Simulation summary

We ran harmonic transition-state theory on RPBE//rev-vdW-DF2 on the splitting of SiH3N(CH3)2* into N(CH3)2* and SiH3* on the silicon-terminated (10-12) face of TaSi2 already carrying 7.9 adsorbed bromine atoms per square nanometer (periodic surface cell of 1.53 square nanometres) (remark: the surface itself rearranges; an adsorbed state may be short-lived; it may split as it lands; the layer has a lower arrangement that the search missed; the saddle has no imaginary mode on a rigid slab; the layer rearranges into a higher form than its reference, and a lower one may exist; may include a further rebuilding of the surface; a lower path, on which other bonds change too, may exist; may be too fast, as any rise to the separated fragments isn't counted; the reactant is unbound in this method, so this means little) and found that its base-10 logarithm of the forward reaction rate constant in s⁻¹ at 200 °C is -43.6, its base-10 logarithm of the forward reaction rate constant in s⁻¹ at 300 °C is -34.4 and its base-10 logarithm of the forward reaction rate constant in s⁻¹ at 400 °C is -28.0.